{"compound": "interface-adjacent H interstitial in the Al2O3/GaN(0001) heterostructure", "system": "5.1 Å into the amorphous Al2O3 from interface 1, the Ga face, (0001), of GaN against Al2O3, bonded to 1 O at charge +1, bonded to 1 Al at charge -1, Fermi level at the VBM of GaN, against H2 molecules", "method": "DFT-HSE06", "remark": "one site in one model; not checked against measurements", "E^f (q = -1) [eV]": 3.50}
{"compound": "HCO on Co/Si-terminated CoSi(100)", "method": "rev-vdW-DF2", "remark": "this method missed its lab check; some starts fell apart, so it may be short-lived", "ΔE_form with CH4, H2O and H2 gases as the energy reference [eV]": 1.23}
{"compound": "surface-bound MoNCl3 on (001)-oriented, Mo/N-terminated beta-phase Mo2N", "method": "rev-vdW-DF2", "remark": "this method missed its lab check", "formation energy ΔEf with respect to solid molybdenum and gaseous HCl, NH3 and H2 [eV]": -5.09}
{"compound": "CHOH adsorbed on Mo(111)", "method": "optB88-vdW//rev-vdW-DF2", "remark": "the same calculation in rev-vdW-DF2 missed its lab check", "ΔE_form with CH4, H2O and H2 gases as the energy reference [eV]": 1.04}
{"compound": "Ti(cyclo[CCHCHCHCH]) adsorbed on Si-terminated C54-TiSi2(111) precovered with 8.8 Si per nm²", "system": "supercell area of 1.36 nm²", "method": "RPBE//rev-vdW-DF2", "remark": "the same calculation in rev-vdW-DF2 missed its lab check on clean surfaces", "reaction energy of formation from solid titanium, gaseous CH4 and gaseous H2 [eV]": 4.82, "ΔΔE_ads vs. clean surface (positive = weaker binding) [eV]": -0.41}
{"compound": "SiCl3 adsorbed on (112)-oriented, Si-terminated tetragonal MoSi2 after prior adsorption of 16.9 F atoms/nm²", "system": "supercell area of 1.24 nm²", "method": "r²SCAN+rVV10//rev-vdW-DF2", "remark": "the same calculation in rev-vdW-DF2 missed its lab check on clean surfaces; the surface itself rearranges; the layer rearranges into a higher form than its reference, and a lower one may exist; may include a further rebuilding of the surface", "ΔE_form with HCl, SiH4 and H2 gases as the energy reference [eV]": -1.76}
{"compound": "CH surface species on a CoSi2(111) slab with silicon termination", "method": "rev-vdW-DF2", "remark": "this method missed its lab check", "formation energy w.r.t. CH4(g) + H2(g) [eV]": 1.89}
{"compound": "Ir(C2H5)Cl2 adsorbed on Ir(111)", "method": "rev-vdW-DF2", "remark": "this method missed its lab check; some starts fell apart, so it may be short-lived", "formation energy ΔEf with respect to solid iridium and gaseous CH4, HCl and H2 [eV]": 0.26}
{"compound": "self-trapped holes (a peroxide at charge +2) in amorphous InGaZnO4 of low density (5.53 g/cm³)", "system": "on atoms within a few Å of an O site at the top of the valence band, originally bonded to Ga at 1.84 Å, Zn at 1.87 Å, Zn at 1.91 Å, Fermi level at the conduction band minimum, against the perfect film", "method": "HSE06 (relaxed in HSE06)", "remark": "a learned potential made the glass; not checked against measurements, and a related check on crystals missed; one site in one model; the glass itself moved as HSE06 relaxed it", "defect formation energy E^f[X^q] for q = +2 [eV]": 3.44, "defect formation energy E^f[X^q] for q = +1 [eV]": 1.95}
{"compound": "hydrogen interstitial (H_i) in amorphous In-Ga oxide with In:Ga = 1:2", "system": "mean over sites, Fermi level at the conduction band minimum, against ½H2", "method": "HSE06 (relaxed in HSE06)", "remark": "a learned potential made the glass; not checked against measurements", "defect formation energy E^f[X^q] for q = +1 [eV]": -0.48, "formation energy in charge state -1 (hydride configurations only for charge -1) [eV]": 0.95}
{"compound": "F on O's site in amorphous In-Ga-Zn oxide (In:Ga:Zn = 3:2:1)", "system": "at an O site originally bonded to Ga at 1.84 Å, In at 2.08 Å, In at 2.11 Å, Fermi level at the conduction band minimum, against ½F2 and ½O2", "method": "DD-PBE0", "remark": "a learned potential made the glass; not checked against measurements; one site in one model", "defect formation energy E^f[X^q] for q = +1 [eV]": -0.75}
{"compound": "SiBr2Cl surface species on a TaSi2(10-12) slab with silicon termination", "method": "r²SCAN+rVV10//rev-vdW-DF2", "remark": "the same calculation in rev-vdW-DF2 missed its lab check; some starts fell apart, so it may be short-lived", "E_f (vs. HCl(g), SiH4(g), HBr(g), H2(g)) [eV]": -3.43}
{"compound": "P2 adsorbed on Si-terminated IrSi(011) (axes b < a < c)", "method": "rev-vdW-DF2", "remark": "this method missed its lab check", "formation energy w.r.t. PH3(g) + H2(g) [eV]": -2.15}
{"compound": "O vacancy near the amorphous-Al2O3/bixbyite-In2O3(001) interface", "system": "7.3 Å into the bixbyite In2O3 from interface 1, at a site bonded to 4 In, Fermi level at the VBM of bixbyite In2O3, against O2 molecules", "method": "HISS", "remark": "one site in one model; not checked against measurements", "E^f (q = +1) [eV]": 1.16, "E^f (q = 0) [eV]": 4.54}
{"compound": "adsorption system AlH2(N(CH3)3) on copper (111)", "method": "RPBE//rev-vdW-DF2", "remark": "the same calculation in rev-vdW-DF2 missed its lab check; some starts fell apart, so it may be short-lived", "formation energy ΔEf with respect to solid aluminum and gaseous CH4, NH3 and H2 [eV]": 2.79}
{"compound": "F_O defect in a-Ga-Zn-O (Ga/Zn = 2/1)", "system": "O site, originally CN = 3 with r(O–Ga) = 1.83, 1.94 Å and r(O–Zn) = 2.09 Å, EC − EF = 0, w.r.t. ½F2 and ½O2", "method": "HISS", "remark": "a learned potential made the glass; not checked against measurements; one site in one model", "defect formation energy E^f[X^q] for q = +1 [eV]": -0.01, "defect formation energy E^f[X^q] for q = -1 [eV]": 0.65}
{"compound": "CCHCHCC on Al/Sc-terminated Al3Sc(111)", "method": "optB88-vdW//rev-vdW-DF2", "remark": "the same calculation in rev-vdW-DF2 missed its lab check", "formation energy w.r.t. CH4(g) + H2(g) [eV]": 6.69}
{"compound": "fluorine interstitial (F_i) in amorphous In-Zn oxide with In:Zn = 1:1", "system": "fluoride when the charge is -1, F bridging Zn, Zn and In at 2.10, 2.11 and 2.29 Å respectively, Fermi level at the CB minimum, μ_F taken from ½F2", "method": "DD-PBE0", "remark": "a learned potential made the glass; not checked against measurements; one site in one model", "defect formation energy E^f[X^q] for q = -1 [eV]": -2.69}
{"compound": "MeCp adsorbed on Si-terminated PtSi(011) (axes b < a < c)", "method": "optB88-vdW//rev-vdW-DF2", "remark": "the same calculation in rev-vdW-DF2 missed its lab check", "formation energy w.r.t. CH4(g) + H2(g) [eV]": 5.12}
{"compound": "O vacancy near the interface of an amorphous HfO2 layer on a WSe2 monolayer", "system": "3-coordinate site (bonded to Hf) in a-HfO2, 1.5 Å away from interface 2, electron chemical potential at the single-layer WSe2 VBM, O2 molecules as reservoir", "method": "r²SCAN+rVV10", "remark": "one site in one model; a nearby site is lower; a lower state of another sort isn't counted; a lower structure may be missing; not checked against measurements", "E^f (q = +2) [eV]": 3.70}
{"compound": "CNH2* on C-precovered Rh(111), 4.0 C nm⁻²", "system": "supercell area of 1.01 nm²", "method": "r²SCAN+rVV10//rev-vdW-DF2", "remark": "the same calculation in rev-vdW-DF2 missed its lab check on clean surfaces; the slab's lower magnetic state isn't used", "ΔE_form with CH4, NH3 and H2 gases as the energy reference [eV]": 0.92, "ΔΔE_ads vs. clean surface (positive = weaker binding) [eV]": 0.25}
{"compound": "CH2N adsorbed on Al-terminated γ-TiAl(110)", "method": "optB88-vdW//rev-vdW-DF2", "remark": "the same calculation in rev-vdW-DF2 missed its lab check", "ΔE_form with CH4, NH3 and H2 gases as the energy reference [eV]": 0.18}
{"compound": "interstitial Cl in amorphous In-Ga-Zn oxide (In:Ga:Zn = 5:1:6)", "system": "mean over sites, Fermi level at the conduction band minimum, against ½Cl2", "method": "DFT-HSE06", "remark": "a learned potential made the glass; not checked against measurements", "defect formation energy E^f[X^q] for q = -1 [eV]": -0.44}
{"compound": "O-site N dopant in amorphous InGaZnO (In/Ga/Zn = 1/2/1)", "system": "O site, originally CN = 3 with r(O–Ga) = 1.84, 1.87 Å and r(O–Zn) = 2.33 Å, EC − EF = 0, w.r.t. ½N2 and ½O2", "method": "DD-PBE0", "remark": "a learned potential made the glass; not checked against measurements, and a related check on crystals missed; one site in one model", "defect formation energy E^f[X^q] for q = +1 [eV]": 6.07, "defect formation energy E^f[X^q] for q = -1 [eV]": 3.38}